First-principles data

At the DFT (r2SCAN) level, Cu2MoO5 (space group #12) (evaluated at temperature T = 300 K) shows a cubic force at classical thermal amplitudes (% of harmonic) of 16, a percent of heat-carrying phonon scattering due to four-phonon processes of 29 and a coherence contribution to lattice thermal conductivity in percent of 24.